Task: estimate the DFT (PBE) result for triclinic Be2(HSO4)2(SO4) (No. 1).
Answer: energy above the lowest-energy combination of other phases 16 meV per atom